First-principles data

Formula	Space group	System	Method	Remark	Result
(101̄0)-oriented NiCa₆As₂ surface	P6̄2m	6.8-Å-thick slab	PBEsol	-	work function Φ 2.67 eV
ScCu4ZnAl2	P4/mmm	Sn substituting for Al (8-fold site), 1 in 8	LDA	-	density of states N(E) averaged over approximately E_F ± 0.4 eV 0.381 states/eV per atom
Ag₃Ca₃As₂Sb	P31m	substitutional Au on the Ag site, 1 of 18 replaced	HSE06	doubtful	calculated energy gap between occupied and unoccupied states 0.076 eV
Pd₅YMgAs₂	P4/mmm	-	r2SCAN	-	bulk modulus K 130 GPa